Simulation summary

tetragonal lithium metaarsenite (space group No. 129) by DFT-LDA → calculated lowest direct bandgap 0.875 eV
monoclinic carbon dioxide (space group No. 15) by rVV10 → calculated lowest direct bandgap 6.129 eV
Lu2Cu2SrPbS6 (space group Amm2), -1.5% uniaxial strain along [100] by HISS → calculated lowest direct bandgap 3.134 eV, harmonic average of the effective mass of holes over crystal directions 2.001 m0
tetragonal Zn₄O₃S (space group No. 121), +0.8% uniaxial strain along [110] by B3LYP → calculated lowest direct bandgap 2.631 eV
rhombohedral GeI₃ (space group No. 148), on the lattice of SiI3 by revPBE0 → calculated lowest direct bandgap 3.692 eV
monoclinic Pt₂TiS₅Se (space group No. 8) by rev-vdW-DF2 → calculated lowest direct bandgap 0.585 eV
triclinic C₄₈H₂₆N₂₀ (space group No. 2) by HSE06+D3(BJ) (remark: doubtful: the gap is so narrow that the bands may be crossed or inverted) → calculated lowest direct bandgap 0.189 eV
trigonal Al₅InAsSb₅ (space group No. 156) by HSE06 hybrid DFT → calculated lowest direct bandgap 1.166 eV
monoclinic Hg₄CdMgSe₂Te₄ (space group No. 5) by DD-RSH-CAM → calculated lowest direct bandgap 2.105 eV
rhombohedral xenon (space group No. 166), at 4 GPa by HSE06+D3 → calculated lowest direct bandgap 7.692 eV, enthalpy difference with respect to fcc -0.11 meV atom⁻¹ [measured: Xe (solid, Fm-3m) at ambient pressure: band gap = 9.27 eV]
monoclinic CdPb₃SSe₃ (space group No. 8) by SG4 → calculated lowest direct bandgap 0.720 eV
SrMgSi (space group Pnma), +2% uniaxial strain along [100] by HSE06 hybrid DFT → calculated lowest direct bandgap 0.436 eV, total energy per atom referenced to zero strain 2.971 meV atom⁻¹, axial stress under uniaxial loading (tensile positive) 1.868 GPa